We ran DFT-HSE06 on the (La_Hf–Zr_Hf) defect complex in monoclinic HfO₂ (P2₁/c, monoclinic) (charge +1, spin 1, about C1 symmetry, nucleus: O with 1 O at 2.10 Å and 4 Hf at 2.20 to 2.45 Å, 4.9 Å from the atom with the most spin) and found that its net p spin on the atom (in its PAW sphere) is 0.381 electrons. When Ca on Al's site next to Hf on Al's site in alpha-Al2O3 (R-3c) (charge +1, spin 1/2, about C1 symmetry, nucleus: O with 4 Al at 1.84 to 1.98 Å, 2.79 Å from the atom with the most spin) is calculated with DFT-HSE06, the net p spin on the atom (in its PAW sphere) is 0.020 electrons.